Computed values

| Crystal | Symmetry | System | Functional | Remark | Result |
|---|---|---|---|---|---|
| Si-terminated fluorite CoSi2(111) / about 10 Å of melt-quenched TaN / Si-terminated fluorite CoSi2(111) junction | - | mean of 3 small samples, listed from the bottom up, close-packed rows parallel, the two leads aligned | r²SCAN | this method missed its lab check; a learned potential made the glass | W_sep,rigid at the weakest cut 3.43 J m⁻²; work of separation after relaxation at the weakest rigid cleavage plane 3.08 J m⁻² |
| W/Ta3SiN2/W trilayer of bcc W(110) and approximately 10 Å of Ta3SiN2 quenched from the melt | - | mean of 3 small samples, listed from the bottom up, close-packed rows parallel | r²SCAN | this method missed its lab check; a learned potential made the glass | W_sep,rigid at the weakest cut 4.66 J m⁻²; work of separation after relaxation at the weakest rigid cleavage plane 3.32 J m⁻² |
| the bcc Mo(110) / about 5 Å of melt-quenched TaN / bcc Mo(110) junction | - | mean of 3 small samples, listed from the bottom up, close-packed rows parallel | r²SCAN | this method missed its lab check; a learned potential made the glass; the film has reacted with the leads; it has moments that may be an artifact | W_sep,rigid at the weakest cut 5.50 J m⁻²; work of separation after relaxation at the weakest rigid cleavage plane 3.86 J m⁻² |
| CsCl-type RuAl(110) / about 5 Å of melt-quenched TaN / CsCl-type RuAl(110) junction | - | lowest-energy structure of 3 small-cell samples, stack written from bottom to top, close-packed directions parallel | GGA-PBEsol | the same calculation in r2SCAN missed its lab check; a learned potential made the glass; the film has reacted with the leads | W_sep,rigid at the weakest cut 4.68 J m⁻²; work of separation after relaxation at the weakest rigid cleavage plane 3.73 J m⁻²; rigid work of separation (between the lower RuAl and the TaN) 4.68 J/m²; rigid work of separation (between the TaN and the upper RuAl) 5.04 J/m² |
| C11b MoSi2(110) / about 5 Å of melt-quenched TaN / C11b MoSi2(110) junction | - | mean of 3 small samples, listed from the bottom up, close-packed rows parallel | r²SCAN | this method missed its lab check; a learned potential made the glass; it has moments that may be an artifact | W_sep,rigid at the weakest cut 3.47 J m⁻²; work of separation after relaxation at the weakest rigid cleavage plane 2.20 J m⁻² |
| C54 TiSi2(001) / about 5 Å of melt-quenched TiN / C54 TiSi2(001) junction | - | the lowest in energy of 3 small samples, listed from the bottom up, close-packed rows parallel, with a the shortest axis and c the longest | GGA-PBEsol | the same calculation in r2SCAN missed its lab check; a learned potential made the glass; the film has reacted with the leads | W_sep,rigid at the weakest cut 3.96 J m⁻²; rigid work of separation (between the lower TiSi2 and the TiN) 4.08 J/m²; rigid work of separation (between the TiN and the upper TiSi2) 4.21 J/m² |
| fcc Cu(111) / ~10 Å melt-quenched W2N / fcc Cu(111) junction | - | lowest-energy of 3 small supercells, listed bottom upward, close-packed rows parallel, leads in a twin relation | RPBE | the same calculation in r2SCAN missed its lab check; a learned potential made the glass | W_sep,rigid at the weakest cut 2.22 J m⁻²; work of separation after relaxation at the weakest rigid cleavage plane 2.16 J m⁻²; rigid work of separation between the lower Cu and the W2N 2.59 J m⁻²; rigid-cut work of separation, W2N/upper Cu 2.63 J m⁻² |
| the hcp Ru(0001) / about 10 Å of melt-quenched TiN / hcp Ru(0001) junction | - | the lowest in energy of 3 small samples, listed from the bottom up, close-packed rows parallel | GGA-PBEsol | the same calculation in r2SCAN missed its lab check; a learned potential made the glass | W_sep,rigid at the weakest cut 4.39 J m⁻²; work of separation after relaxation at the weakest rigid cleavage plane 2.27 J m⁻²; rigid work of separation between the lower Ru and the TiN 4.89 J m⁻²; rigid-cut work of separation, TiN/upper Ru 4.39 J m⁻² |
| fcc Ir(111) / ~10 Å melt-quenched TaN / fcc Ir(111) junction | - | lowest-energy configuration among 3 small samples, ordered bottom → top, parallel close-packed directions, leads aligned to each other | r²SCAN | this method missed its lab check; a learned potential made the glass; the film is partly ordered | W_sep,rigid at the weakest cut 3.73 J m⁻²; work of separation after relaxation at the weakest rigid cleavage plane 3.50 J m⁻²; rigid work of separation between the lower Ir and the TaN 6.76 J m⁻²; rigid-cut work of separation, TaN/upper Ir 6.81 J m⁻² |
| CsCl-type RuAl(110) / about 10 Å of melt-quenched Ti3SiN4 / CsCl-type RuAl(110) junction | - | mean of 3 small samples, listed from the bottom up, close-packed rows parallel | r²SCAN | this method missed its lab check; a learned potential made the glass | W_sep,rigid at the weakest cut 3.90 J m⁻²; work of separation after relaxation at the weakest rigid cleavage plane 2.72 J m⁻² |
| Si3N4 (silicon nitride) | P63/m | decohesion between adjacent (10-11) planes, β-Si3N4-type structure, cut between atomic planes 0.26 Å apart, with N outermost on both sides | PBEsol on rescaled r2SCAN geometries | not checked against measurements | unrelaxed work of separation (both surfaces combined) 7.56 J m⁻²; critical stress σc for rigid cleavage, estimated at the r²SCAN peak-stress opening 59.2 GPa |
| the fcc Ir(111) / about 5 Å of melt-quenched TiN / fcc Ir(111) junction | - | mean of 3 small samples, listed from the bottom up, close-packed rows parallel, the two leads aligned | r²SCAN | this method missed its lab check; a learned potential made the glass; the film has reacted with the leads | W_sep,rigid at the weakest cut 4.06 J m⁻²; work of separation after relaxation at the weakest rigid cleavage plane 3.06 J m⁻² |